Simulation summary

silicon-doped ZrO2 in the polar Pca2_1 phase, Si on 6.25% of cation sites, stress-free, one quasi-random Zr30Si2O64 cell, lowest unconstrained path found for polarization reversal in 32 formula units | HSE06 on r²SCAN+rVV10 geometries (remark: not checked against measurements; the path passes a structure below both polar states) | ferroelectric switching barrier 4.5 meV per formula unit
wurtzite Al0.67Sc0.33N containing 16.7 at.% boron relative to total cations, (0001) film at 0% biaxial strain, one quasi-random Al24Sc16B8N48 cell, lowest unconstrained path found for polarization reversal in 48 formula units | HSE06 on r²SCAN+rVV10 geometries (remark: not checked against measurements) | ferroelectric switching barrier 62.7 meV per formula unit
polar orthorhombic (Pca21) Hf0.5Zr0.5O2 with Zn on 6.25% of the cation sites and compensating vacancies on 3.12% of the O sites, stress-free, one quasi-random Hf15Zr15Zn2O62 cell, uniform polarization reversal with the polar and spacer layers swapping roles | HSE06 on r²SCAN+rVV10 geometries (remark: not checked against measurements) | ferroelectric switching barrier 49.1 meV per formula unit
polar orthorhombic (Pca21) HfO2, (101) film at -3% biaxial strain, uniform polarization reversal through the tetragonal structure | PBEsol (remark: not checked against measurements; the tetragonal structure is no minimum here, so the path may pass by others) | ferroelectric switching barrier 69.3 meV per formula unit | c-axis spontaneous polarization, half the polarization change on switching 60.0 μC/cm²
wurtzite Al0.67Sc0.33N containing 8.33 at.% gallium relative to total cations, (0001) film at +1% biaxial strain, one quasi-random Al28Sc16Ga4N48 cell, uniform polarization reversal through the layered hexagonal structure | PBEsol (remark: not checked against measurements) | ferroelectric switching barrier 147.0 meV per formula unit | energy of the switched state referenced to the as-built state, dopants staying on the same sites 2.4 meV per formula unit
Hf0.5Zr0.5O2:Cd (Pca2₁, 3.12% cation-site substitution, 1.56% of O sites vacant for charge balance), stress-free, one quasi-random Zr16Hf15CdO63 cell, lowest unconstrained path found for polarization reversal in 32 formula units | r2SCAN (remark: not checked against measurements) | ferroelectric switching barrier 46.1 meV per formula unit
polar orthorhombic (Pca21) ZrO2 with Al on 3.12% of the cation sites and F on 1.56% of the anion sites, stress-free, one quasi-random Zr31AlO63F cell, uniform polarization reversal with oxygen crossing the cation planes, through Pbcm | PBEsol (remark: not checked against measurements) | ferroelectric switching barrier 128.9 meV per formula unit | energy of the switched state referenced to the as-built state, dopants staying on the same sites 0.1 meV per formula unit | c-axis spontaneous polarization, half the polarization change on switching 68.5 μC/cm²
wurtzite GaN with Zn on 18.8% of the cation sites and compensating vacancies on 6.25% of the N sites, stress-free, one quasi-random Ga39Zn9N45 cell, uniform polarization reversal through the layered hexagonal structure | r²SCAN+rVV10 (remark: not checked against measurements) | ferroelectric switching barrier 350.5 meV per formula unit | energy of the switched state referenced to the as-built state, dopants staying on the same sites 15.0 meV per formula unit
AlN (wurtzite), Be content 4.17% and Hf content 4.17% of cation sites, stress-free, one quasi-random Al44Be2Hf2N48 cell, lowest unconstrained path found for polarization reversal in 48 formula units | HSE06 on r²SCAN+rVV10 geometries (remark: not checked against measurements) | ferroelectric switching barrier 80.2 meV per formula unit
wurtzite GaN with Sc on 25% of the cation sites, (0001) film at +3% biaxial strain, one quasi-random Ga36Sc12N48 cell, lowest unconstrained path found for polarization reversal in 48 formula units | r²SCAN+rVV10 (remark: not checked against measurements) | ferroelectric switching barrier 75.1 meV per formula unit
wurtzite GaN containing 29.2 at.% scandium relative to total cations, stress-free, one quasi-random Ga34Sc14N48 cell, lowest unconstrained path found for polarization reversal in 48 formula units | r2SCAN (remark: not checked against measurements) | ferroelectric switching barrier 83.6 meV per formula unit
ZrO2:Gd (Pca2₁, 6.25% cation-site substitution, 1.56% of O sites vacant for charge balance), (001) film at +3% biaxial strain, one quasi-random Zr30Gd2O63 cell, uniform polarization reversal with oxygen crossing the cation planes, through Pbcm | HSE06 on r²SCAN+rVV10 geometries (remark: not checked against measurements) | ferroelectric switching barrier 200.9 meV per formula unit
polar orthorhombic (Pca21) Hf0.5Zr0.5O2 with Al on 6.25% of the cation sites and compensating vacancies on 1.56% of the O sites, (001) film at -3% biaxial strain, one quasi-random Hf15Zr15Al2O63 cell, uniform polarization reversal with the polar and spacer layers swapping roles | PBEsol (remark: not checked against measurements) | ferroelectric switching barrier 51.4 meV per formula unit | energy of the switched state referenced to the as-built state, dopants staying on the same sites 35.4 meV per formula unit | c-axis spontaneous polarization, half the polarization change on switching 53.4 μC/cm²
polar orthorhombic (Pca21) ZrO2 with Sc on 12.5% of the cation sites and Nb on 12.5% of the cation sites, stress-free, one quasi-random Zr24Sc4Nb4O64 cell, uniform polarization reversal with oxygen crossing the cation planes, through Pbcm | HSE06 on r²SCAN+rVV10 geometries (remark: not checked against measurements) | ferroelectric switching barrier 149.2 meV per formula unit
wurtzite AlN with 25% B on the cation sublattice, the B atoms occupying only every other basal plane, stress-free, Al36B12N48 cell, uniform polarization reversal through the layered hexagonal structure | PBEsol (remark: not checked against measurements) | ferroelectric switching barrier 327.0 meV per formula unit | energy of the switched state referenced to the as-built state, dopants staying on the same sites 0.0 meV per formula unit
HfO2 (polar orthorhombic, No. 29) doped with La on 12.5% of cation sites and F on 6.25% of anion sites, stress-free, one quasi-random Hf28La4O60F4 cell, uniform polarization reversal through the tetragonal structure | LDA (remark: not checked against measurements; the tetragonal structure is distorted) | ferroelectric switching barrier 72.4 meV per formula unit | energy of the switched state referenced to the as-built state, dopants staying on the same sites 44.7 meV per formula unit | c-axis spontaneous polarization, half the polarization change on switching 46.0 μC/cm²
wurtzite GaN with Ca on 8.33% of the cation sites and Si on 8.33% of the cation sites, stress-free, one quasi-random Ga40Ca4Si4N48 cell, uniform polarization reversal through the layered hexagonal structure | HSE06 on r²SCAN+rVV10 geometries (remark: not checked against measurements) | ferroelectric switching barrier 435.8 meV per formula unit
HfO2:Mg (Pca2₁, 3.12% cation-site substitution, 1.56% of O sites vacant for charge balance), (001) film at -3% biaxial strain, one quasi-random Hf31MgO63 cell, lowest unconstrained path found for polarization reversal in 32 formula units | PBEsol (remark: not checked against measurements; the path passes a structure below both polar states) | ferroelectric switching barrier 25.6 meV per formula unit
Y/Nb co-substituted Pca2₁ ZrO2 (Y on 6.25% of cation sites, Nb on 6.25% of cation sites), (001) film at 0% biaxial strain, one quasi-random Zr28Y2Nb2O64 cell, lowest unconstrained path found for polarization reversal in 32 formula units | r2SCAN (remark: not checked against measurements) | ferroelectric switching barrier 26.8 meV per formula unit
HfO2 (polar orthorhombic, No. 29) doped with Ta on 6.25% of cation sites and N on 3.12% of anion sites, stress-free, one quasi-random Hf30Ta2O62N2 cell, uniform polarization reversal with oxygen crossing the cation planes, through Pbcm | r2SCAN (remark: not checked against measurements) | ferroelectric switching barrier 176.9 meV per formula unit | energy of the switched state referenced to the as-built state, dopants staying on the same sites 6.0 meV per formula unit | c-axis spontaneous polarization, half the polarization change on switching 69.2 μC/cm²
AlN (wurtzite), Ca content 4.17% and Hf content 4.17% of cation sites, stress-free, one quasi-random Al44Ca2Hf2N48 cell, lowest unconstrained path found for polarization reversal in 48 formula units | PBEsol (remark: not checked against measurements) | ferroelectric switching barrier 77.7 meV per formula unit
ZrO2:In (Pca2₁, 12.5% cation-site substitution, 3.12% of O sites vacant for charge balance), stress-free, one quasi-random Zr28In4O62 cell, uniform polarization reversal through the tetragonal structure | r2SCAN (remark: not checked against measurements) | ferroelectric switching barrier 28.6 meV per formula unit | energy of the switched state referenced to the as-built state, dopants staying on the same sites 26.3 meV per formula unit | c-axis spontaneous polarization, half the polarization change on switching 38.7 μC/cm²
orthorhombic Pca2_1 Hf0.5Zr0.5O2 with Al and Ge on 6.25% and 3.12% of the cation sites and compensating V_O on 1.56% of the O sites, stress-free, one quasi-random Zr15Hf14Al2GeO63 cell, uniform polarization reversal through the tetragonal structure | r2SCAN (remark: not checked against measurements; the tetragonal structure is distorted) | ferroelectric switching barrier 51.9 meV per formula unit | energy of the switched state referenced to the as-built state, dopants staying on the same sites 47.2 meV per formula unit | c-axis spontaneous polarization, half the polarization change on switching 35.8 μC/cm²
Hf0.5Zr0.5O2:Y (Pca2₁, 6.25% cation-site substitution, 1.56% of O sites vacant for charge balance), (111) film at +3% biaxial strain, one quasi-random Hf15Zr15Y2O63 cell, lowest unconstrained path found for polarization reversal in 32 formula units | HSE06 on r²SCAN+rVV10 geometries (remark: not checked against measurements) | ferroelectric switching barrier 4.2 meV per formula unit
wurtzite GaN containing 16.7 at.% yttrium relative to total cations, stress-free, one quasi-random Ga40Y8N48 cell, lowest unconstrained path found for polarization reversal in 48 formula units | HSE06 on r²SCAN+rVV10 geometries (remark: not checked against measurements) | ferroelectric switching barrier 83.2 meV per formula unit
wurtzite AlN containing 16.7 at.% scandium relative to total cations, (0001) film at -1% biaxial strain, one quasi-random Al40Sc8N48 cell, uniform polarization reversal through the layered hexagonal structure | LDA (remark: not checked against measurements) | ferroelectric switching barrier 368.0 meV per formula unit | energy of the switched state referenced to the as-built state, dopants staying on the same sites 1.1 meV per formula unit
Pca2₁ ZrO2 with Ce on 6.25% of cation sites, the dopants filling neighbouring cation planes one after another along b, stress-free, Zr30Ce2O64 cell, uniform polarization reversal with the polar and spacer layers swapping roles | r²SCAN+rVV10 (remark: not checked against measurements) | ferroelectric switching barrier 34.0 meV per formula unit | energy of the switched state referenced to the as-built state, dopants staying on the same sites -0.1 meV per formula unit | c-axis spontaneous polarization, half the polarization change on switching 51.3 μC/cm²
HfO2 (polar orthorhombic, No. 29) doped with Nb on 3.12% of cation sites and N on 1.56% of anion sites, stress-free, one quasi-random Hf31NbO63N cell, uniform polarization reversal with the polar and spacer layers swapping roles | r²SCAN+rVV10 (remark: not checked against measurements; another path to the same state is lower) | ferroelectric switching barrier 87.0 meV per formula unit
Hf0.5Zr0.5O2:Mn (Pca2₁, 3.12% cation-site substitution, 1.56% of O sites vacant for charge balance), stress-free, one quasi-random Zr16Hf15MnO63 cell, uniform polarization reversal through the tetragonal structure | HSE06 on r²SCAN+rVV10 geometries (remark: not checked against measurements) | ferroelectric switching barrier 47.0 meV per formula unit
polar orthorhombic (Pca21) Hf0.5Zr0.5O2 with Si on 6.25% of the cation sites, (001) film at -2% biaxial strain, one quasi-random Hf15Zr15Si2O64 cell, uniform polarization reversal with oxygen crossing the cation planes, through Pbcm | r2SCAN (remark: not checked against measurements) | ferroelectric switching barrier 170.5 meV per formula unit | energy of the switched state referenced to the as-built state, dopants staying on the same sites -3.5 meV per formula unit | c-axis spontaneous polarization, half the polarization change on switching 80.7 μC/cm²
orthorhombic Pca2_1 Hf0.5Zr0.5O2 with Al and Y on 3.12% and 3.12% of the cation sites and compensating V_O on 1.56% of the O sites, stress-free, one quasi-random Hf15Zr15AlYO63 cell, uniform polarization reversal through the tetragonal structure | LDA (remark: not checked against measurements) | ferroelectric switching barrier 35.8 meV per formula unit | energy of the switched state referenced to the as-built state, dopants staying on the same sites 8.7 meV per formula unit | c-axis spontaneous polarization, half the polarization change on switching 50.3 μC/cm²
charge-compensated Mo-doped polar orthorhombic Hf0.5Zr0.5O2 (Pca2_1) with Mo on 12.5% and vacancies on 6.25% of the cation sites, stress-free, one quasi-random Zr14Hf12Mo4O64 cell, uniform polarization reversal with oxygen crossing the cation planes, through Pbcm | LDA (remark: not checked against measurements) | ferroelectric switching barrier 156.5 meV per formula unit | energy of the switched state referenced to the as-built state, dopants staying on the same sites -5.5 meV per formula unit | c-axis spontaneous polarization, half the polarization change on switching 73.0 μC/cm²